First-principles data

## Ba3Ti2O7 [Fmm2]
DFT (r2SCAN) results
ΔEf: -3.33 eV/atom

## ThCd3 [P63/mmc]
DFT (r2SCAN) results
ΔEf: -0.19 eV/atom

## Ca2Pd2Sn [Fdd2]
DFT (r2SCAN) results
ΔEf: -0.81 eV/atom

## lithium protactinium sulfide Li3PaS4 [P2/c]
r²SCAN+rVV10 results
ΔEf: -1.70 eV/atom

## rubidium molybdenum selenide RbMo3Se3 [P63/m]
DFT (r2SCAN) results
ΔEf: -0.85 eV/atom

## Ag24OS7F8 [R3]
DFT (r2SCAN) results
ΔEf: -0.54 eV/atom

## strontium magnesium tantalum oxide Sr7MgTa16O48 [Cm]
r²SCANh results
ΔEf: -3.27 eV/atom

## Sr2VO4Cl [Pbcm]
DFT (r2SCAN) results
ΔEf: -3.12 eV/atom

## potassium molybdenum chloride K3Mo2Cl9 [P63/m]
r²SCAN+U+rVV10 results
ΔEf: -1.73 eV/atom

## Ag16Hg8CrSn7Se32 [Cm]
r²SCAN+rVV10 results
ΔEf: -0.26 eV/atom

## Ag3(NO3)Se [P213]
r²SCAN+rVV10 results
ΔEf: -0.25 eV/atom

## manganese nitride MnN [R3m]
hybrid DFT (HSE06) results
ΔEf: -0.08 eV/atom

## scandium hafnium boride ScHfB4 [Pmmm]
DFT (r2SCAN) results
ΔEf: -1.00 eV/atom

## ordered Y2Hf0.125Zr1.875O7 [R-3m]
DFT (r2SCAN) results
ΔEf: -3.79 eV/atom

## Mo3B [Cmcm]
DFT (r2SCAN) results
ΔEf: -0.18 eV/atom

## samarium indium telluride Sm5In2Te2 [Cmce]
r²SCAN+rVV10 results
ΔEf: -1.08 eV/atom

## strontium calcium manganese oxide Sr24Ca7MnO32 [R3m]
DFT (r2SCAN) results
ΔEf: -2.95 eV/atom

## calcium palladium zinc phosphide Ca2Pd7ZnP3 [I-4m2]
DFT (r2SCAN) results
ΔEf: -0.84 eV/atom

## K2SnTe2 [Cmc21]
r²SCAN+rVV10 results
ΔEf: -0.88 eV/atom

## Nb-Zn-Al compound NbZnAl2 [P4/mmm]
DFT (r2SCAN) results
ΔEf: -0.34 eV/atom

## Ti3O3N2 [Cmcm]
r²SCAN+rVV10 results
ΔEf: -2.65 eV/atom

## GeSb2Te4 [R3m]
vdW-DF-cx results
ΔEf: -0.10 eV/atom
expt.: GeSb2Te4 (layered tetradymite-like, R-3m): formation enthalpy -79.14 kJ/mol, or -0.1172 eV/atom (298 K, silver-saturated, extrapolated from 455-505 K, EMF of galvanic cells)

## CaAl2O(BO3)2 [R-3c]
DFT (r2SCAN) results
ΔEf: -3.07 eV/atom

## SrCa3Ni4(SO4)8 [C2]
HSEsol results
ΔEf: -1.97 eV/atom

## lithium vanadium oxide Li4V5O10 [P-1]
r²SCAN+U results
ΔEf: -2.46 eV/atom

## InSiO3 [P1], NSP calculation
DFT (r2SCAN) results
ΔEf: -2.28 eV/atom

## Cu [Fm-3m]
DFT (r2SCAN) results
ΔEf: 0.00 eV/atom

## thallium titanium oxide Tl2Ti2O5 [C2/m]
hybrid DFT (HSE06) results
ΔEf: -2.33 eV/atom

## Li-Ir-Sn compound LiIrSn2 [Cmcm]
DFT (r2SCAN) results
ΔEf: -0.34 eV/atom

## zirconium tantalum nitride ZrTa63N64 [Fm-3m], NSP calculation
DFT (r2SCAN) results
ΔEf: -1.00 eV/atom

## zirconium tin selenide ZrSnSe4 [P2/m]
r²SCAN+rVV10 results
ΔEf: -0.94 eV/atom

## TlNi2Se2 [I4/mmm]
DFT (r2SCAN) results
ΔEf: -0.31 eV/atom